Calculated properties

When C on Cd's site in wurtzite CdS [P63mc] is calculated with r²SCAN+rVV10, the Q_Bader(C), q = +2 is -0.41 e, the Q_Bader(C), q = +1 is -0.34 e and the Q_Bader(C), q = 0 is -0.40 e.
When aluminum-site carbon in YAl3N4 [Cm, no. 8] (alloy with ordered site occupancy, 2a crystallographic site with 4 adjacent nitrogen atoms, 1.96 Å away on average) is calculated with r²SCAN, the Q_Bader(C), q = +1 is 1.36 e and the Q_Bader(C), q = -1 is 0.54 e.
When C on O's site in HfZrO4 [Cmmm] (on the 4g site with 1 Hf + 2 Zr neighbours at a mean 2.10 Å) is calculated with r²SCAN, the Q_Bader(C), q = +4 is 1.12 e, the Q_Bader(C), q = +3 is 0.53 e, the Q_Bader(C), q = -1 is -1.51 e and the Q_Bader(C), q = -2 is -1.82 e.
We ran r²SCAN on a carbon interstitial in tetragonal hafnia and found that its Q_Bader(C), q = +4 is 2.05 e, its Q_Bader(C), q = +2 is 1.19 e and its Q_Bader(C), q = 0 is -0.04 e.
We ran r²SCAN on oxygen-site carbon in wurtzite zinc oxide and found that its Q_Bader(C), q = +4 is 1.02 e, its Q_Bader(C), q = +3 is 0.55 e, its Q_Bader(C), q = +1 is -0.81 e, its Q_Bader(C), q = 0 is -1.05 e and its Q_Bader(C), q = -1 is -1.27 e.
When a carbon interstitial in CuAu-ordered GaAlAs2 [P-4m2, no. 115] (ordered phase of the alloy) is calculated with r²SCAN, the Q_Bader(C), q = +1 is -1.73 e, the Q_Bader(C), q = 0 is -1.78 e, the Q_Bader(C), q = -1 is -2.00 e and the Q_Bader(C), q = -2 is -2.02 e.
When oxygen-site carbon in hexagonal lanthana [P-3m1, no. 164] (Wyckoff 1a site, coordinated by 6 La and 6 O, mean neighbour distance 2.94 Å) is calculated with r²SCAN, the Q_Bader(C), q = +6 is 2.33 e, the Q_Bader(C), q = +4 is 1.08 e, the Q_Bader(C), q = +2 is -0.09 e, the Q_Bader(C), q = 0 is -1.27 e, the Q_Bader(C), q = -1 is -1.68 e and the Q_Bader(C), q = -2 is -2.04 e.
We ran r²SCAN on a carbon interstitial in YAG (YAG) [Ia-3d, no. 230] and found that its Q_Bader(C), q = +4 is 2.34 e, its Q_Bader(C), q = +2 is 1.11 e, its Q_Bader(C), q = +1 is 0.37 e, its Q_Bader(C), q = -1 is -0.98 e and its Q_Bader(C), q = -2 is -1.53 e.